First-principles data

- CH3-passivated Si(111) with one CH3 per outermost Si atom, etch step (*Si)3Si(CH3) + HCl(g) → (*Si)2SiCl(CH3) + *SiH (HCl breaking the Si-Si back bond), 1.15 nm² slab model: r²SCAN+rVV10 Si-Cl distance at the transition state (a bond that the reaction forms) 3.43 Å, Si-H distance at the transition state (a bond that the reaction forms) 1.67 Å, chlorine–hydrogen separation in the transition state for the bond that breaks 2.14 Å, TS bond distance of the Si–Si bond cleaved in the reaction 2.81 Å, lower limit for the imaginary reaction-coordinate frequency of the activated complex 261 cm^-1
- OH-terminated α-cristobalite SiO2(101) (4.9 single silanols/nm²), etch step (*O)2SiF2 + HCl(g) → (*O)SiClF2 + *OH (HCl breaking the Si-O back bond; once the site has reacted with 1 HF), A = 1.63 nm² per surface cell: r²SCAN+rVV10 silicon-chlorine distance in the transition-state geometry, for the bond that forms 2.48 Å, oxygen-hydrogen distance in the transition-state geometry, for the bond that forms 1.14 Å, chlorine-hydrogen distance in the transition-state geometry, for the bond that breaks 1.61 Å, silicon-oxygen distance in the transition-state geometry, for the bond that breaks 1.76 Å, lower bound on the barrier's imaginary frequency along the reaction coordinate at the transition state 368 cm^-1
- Si0.5Ge0.5(100)(2×1) with one Cl per dimer atom, etch step (*Ge)(*GeCl)(*Si)SiCl + Cl(g) → (*GeCl)(*Si)SiCl2 + *Ge• (Cl• breaking the Si-Ge back bond, from the Si side), A = 1.22 nm² per surface cell: r²SCAN+rVV10 (remark: one random arrangement of the alloy) silicon-chlorine distance in the transition-state geometry, for the bond that forms 2.66 Å, silicon-germanium distance in the transition-state geometry, for the bond that breaks 2.51 Å, lower bound on the barrier's imaginary frequency along the reaction coordinate at the transition state 106 cm^-1
- bare (100) face of TiN, reaction Si(nPr)Cl3 → SiC3H7Cl2* + Cl* (Si(nPr)Cl3 = trichloro(propyl)silane), slab cell with a surface area of 1.16 nm²: r²SCAN+rVV10 (remark: its electronic state is in doubt) Si–Cl separation at the saddle point for the bond that breaks 2.17 Å, lower bound for the imaginary normal-mode frequency of the first-order saddle point 133 cm^-1
- bare tungsten(110), reaction SiMe3Cl → SiMe3* + Cl* (SiMe3Cl = chlorotrimethylsilane), slab cell with a surface area of 1.13 nm²: r²SCAN+rVV10 Si–Cl separation at the saddle point for the bond that breaks 2.48 Å, lower bound for the imaginary normal-mode frequency of the first-order saddle point 164 cm^-1
- a-Si3N4 with 4.3 NH2/nm² and 4.3 NH/nm², etch step (*N)2(*NH)Si(NH2) + HCl(g) → (*N)2(*NH)SiCl + NH3(g) (HCl replacing NH2), Si center with Si-N distances of 1.71, 1.71, 1.81 and 1.85 Å before reaction, 1.71 Å bond cleaved, 1.16 nm² simulation cell: r²SCAN+rVV10 (remark: one patch of a glass that a learned potential made; one site of one small amorphous model; the saddle covers only a later part of the step; the surface is metastable, as it has a lower form) Si-Cl distance at the transition state (a bond that the reaction forms) 2.23 Å, N-H distance at the transition state (a bond that the reaction forms) 1.03 Å, chlorine–hydrogen separation in the transition state for the bond that breaks 2.75 Å, silicon–nitrogen separation in the transition state for the bond that breaks 2.56 Å, lower limit for the imaginary reaction-coordinate frequency of the activated complex 216 cm^-1
- 4H-SiC(0001):H (1 H per top Si), etch step (*C)3SiH + HCl(g) → (*C)2SiHCl + *CH (HCl breaking the Si-C back bond), 0.98 nm² slab model: r²SCAN+rVV10 (remark: on the hexagonally stacked one of this polytype's two terraces) Si-Cl distance at the transition state (a bond that the reaction forms) 2.54 Å, C-H distance at the transition state (a bond that the reaction forms) 1.32 Å, chlorine–hydrogen separation in the transition state for the bond that breaks 1.65 Å, silicon–carbon separation in the transition state for the bond that breaks 2.17 Å, lower limit for the imaginary reaction-coordinate frequency of the activated complex 721 cm^-1